First-principles data

C20H26N4 (P-1); r2SCAN+rVV10; elastic stiffness C11 22.2 GPa; elastic stiffness C12 9.9 GPa; elastic stiffness C13 11.1 GPa; elastic stiffness C22 17.7 GPa; elastic stiffness C23 6.9 GPa; elastic stiffness C33 22.5 GPa